DFT results

## IGZO in P2/m, silicon substitutional on gallium neighboring an indium vacancy, ordered cations, on the In site with 6 O neighbours (mean 2.19 Å), spin 1 μB at q = +1 and 2 μB at q = 0, metastable configuration at q = +1 and 0
DD-r2SCAN results
remark: the same atoms are lower as another defect; may be a broken-symmetry spin state; one charge is never the lowest (negative U); such values missed their lab check
energy of the effective phonon mode at charge +1, 1D configuration coordinate for the +1/0 transition: 21 meV
lattice relaxation energy in charge state 0, starting from the relaxed structure of charge state +1: 1.01 eV
Huang–Rhys S of the final charge state 0 after a vertical transition at the geometry of charge state +1: 31
energy of the effective phonon mode at charge 0, 1D configuration coordinate for the +1/0 transition: 28 meV
photoluminescence linewidth at 0 K for recombination of a conduction-band electron with the defect in charge state +1: 0.47 eV

## monoclinic zirconia in P2₁/c, gallium substitutional on zirconium, M_tot = 2 μ_B at q = +1, M_tot = 1 μ_B at q = 0, metastable state at q = 0
DD-r2SCAN results
remark: the same atoms are lower as another defect; such values missed their lab check
energy of the effective phonon mode at charge +1, 1D configuration coordinate for the +1/0 transition: 29 meV
lattice relaxation energy in charge state 0, starting from the relaxed structure of charge state +1: 1.47 eV
Huang–Rhys S of the final charge state 0 after a vertical transition at the geometry of charge state +1: 43
energy of the effective phonon mode at charge 0, 1D configuration coordinate for the +1/0 transition: 30 meV
photoluminescence linewidth at 0 K for recombination of a conduction-band electron with the defect in charge state +1: 0.50 eV

## rhombohedral perovskite lanthanum aluminate, aluminum vacancy, spin-polarized, total moment 0 μB at charge state -1 and 1 μB at charge state -2
DD-r2SCAN results
remark: one charge is never the lowest (negative U); one vibration describes it poorly; such values missed their lab check
energy of the effective phonon mode at charge -1, 1D configuration coordinate for the -1/-2 transition: 86 meV
energy of the effective phonon mode at charge -2, 1D configuration coordinate for the -1/-2 transition: 41 meV

## anatase titanium dioxide in I4₁/amd, copper substitutional on titanium, spin-polarized, total moment 3 μB at charge state 0 and 2 μB at charge state -1
r²SCAN results
remark: the same atoms are lower as another defect; such values missed their lab check
energy of the effective phonon mode at charge 0, 1D configuration coordinate for the 0/-1 transition: 32 meV
lattice relaxation energy in charge state -1, starting from the relaxed structure of charge state 0: 0.91 eV
Huang–Rhys S of the final charge state -1 after a vertical transition at the geometry of charge state 0: 20
energy of the effective phonon mode at charge -1, 1D configuration coordinate for the 0/-1 transition: 38 meV
photoluminescence linewidth at 0 K for recombination of a conduction-band electron with the defect in charge state 0: 0.51 eV

## antiferrodistortive strontium titanate, strontium vacancy, spin-polarized, total moment 1 μB at charge state -1 and 0 μB at charge state -2
DD-r2SCAN results
remark: one charge is never the lowest (negative U); depends on the cell's size; may include a distortion of the host itself; such values missed their lab check
energy of the effective phonon mode at charge -1, 1D configuration coordinate for the -1/-2 transition: 22 meV
lattice relaxation energy in charge state -2, starting from the relaxed structure of charge state -1: 1.42 eV
Huang–Rhys S of the final charge state -2 after a vertical transition at the geometry of charge state -1: 51
energy of the effective phonon mode at charge -2, 1D configuration coordinate for the -1/-2 transition: 23 meV
photoluminescence linewidth at 0 K for recombination of a conduction-band electron with the defect in charge state -1: 0.52 eV

## diamond-cubic Ge in Fd-3m, N on Ge's site next to Sn on Ge's site, net spin 1 μB at charge 0 and 0 μB at charge -1
DD-r2SCAN results
remark: one vibration describes it poorly; such values missed their lab check
energy of the effective phonon mode at charge 0, 1D configuration coordinate for the 0/-1 transition: 23 meV
Huang–Rhys S of the final charge state -1 after a vertical transition at the geometry of charge state 0: 8.0
energy of the effective phonon mode at charge -1, 1D configuration coordinate for the 0/-1 transition: 15 meV

## beta-silicon nitride, magnesium substitutional on silicon neighboring a hydrogen interstitial, M_tot = 1 μ_B at q = 0, M_tot = 0 μ_B at q = -1, metastable state at q = -1
HSE06 results
remark: such values missed their lab check
energy of the effective phonon mode at charge 0, 1D configuration coordinate for the 0/-1 transition: 66 meV
lattice relaxation energy in charge state -1, starting from the relaxed structure of charge state 0: 0.89 eV
Huang–Rhys S of the final charge state -1 after a vertical transition at the geometry of charge state 0: 11
energy of the effective phonon mode at charge -1, 1D configuration coordinate for the 0/-1 transition: 76 meV
photoluminescence linewidth at 0 K for recombination of a conduction-band electron with the defect in charge state 0: 0.66 eV

## wurtzite aluminum nitride in P6₃mc, phosphorus substitutional on nitrogen, M_tot = 0 μ_B at q = +2, M_tot = 1 μ_B at q = +1, metastable state at q = +2
r²SCAN results
remark: one charge would lose its carrier to a band; one vibration describes it poorly; such values missed their lab check
energy of the effective phonon mode at charge +2, 1D configuration coordinate for the +2/+1 transition: 42 meV
Huang–Rhys S of the final charge state +1 after a vertical transition at the geometry of charge state +2: 57
energy of the effective phonon mode at charge +1, 1D configuration coordinate for the +2/+1 transition: 54 meV
photoluminescence linewidth at 0 K for recombination of a conduction-band electron with the defect in charge state +2: 0.56 eV

## hafnium oxide in Pca2₁, aluminum substitutional on hafnium, spin-polarized, total moment 2 μB at charge state +1 and 1 μB at charge state 0
HSE06 results
remark: the same atoms are lower as another defect; such values missed their lab check
energy of the effective phonon mode at charge +1, 1D configuration coordinate for the +1/0 transition: 28 meV
lattice relaxation energy in charge state 0, starting from the relaxed structure of charge state +1: 1.32 eV
Huang–Rhys S of the final charge state 0 after a vertical transition at the geometry of charge state +1: 36
energy of the effective phonon mode at charge 0, 1D configuration coordinate for the +1/0 transition: 31 meV
photoluminescence linewidth at 0 K for recombination of a conduction-band electron with the defect in charge state +1: 0.55 eV

## diamond cubic silicon in Fd3̄m, substitutional oxygen atom, spin-polarized, total moment 1 μB at charge state +1 and 0 μB at charge state 0
DD-r2SCAN results
remark: it has rearranged away from the named sites; a lower electronic state was found; such values missed their lab check
energy of the effective phonon mode at charge +1, 1D configuration coordinate for the +1/0 transition: 16 meV
lattice relaxation energy in charge state 0, starting from the relaxed structure of charge state +1: 0.30 eV
Huang–Rhys S of the final charge state 0 after a vertical transition at the geometry of charge state +1: 25
energy of the effective phonon mode at charge 0, 1D configuration coordinate for the +1/0 transition: 12 meV
photoluminescence linewidth at 0 K for recombination of a conduction-band electron with the defect in charge state +1: 0.10 eV

## low quartz (silica), oxygen vacancy neighboring an oxygen vacancy, M_tot = 1 μ_B at q = +1, M_tot = 0 μ_B at q = 0, metastable state at q = +1
r²SCAN results
remark: one charge is never the lowest (negative U); such values missed their lab check
energy of the effective phonon mode at charge +1, 1D configuration coordinate for the +1/0 transition: 39 meV
lattice relaxation energy in charge state 0, starting from the relaxed structure of charge state +1: 2.16 eV
Huang–Rhys S of the final charge state 0 after a vertical transition at the geometry of charge state +1: 35
energy of the effective phonon mode at charge 0, 1D configuration coordinate for the +1/0 transition: 57 meV
photoluminescence linewidth at 0 K for recombination of a conduction-band electron with the defect in charge state +1: 0.83 eV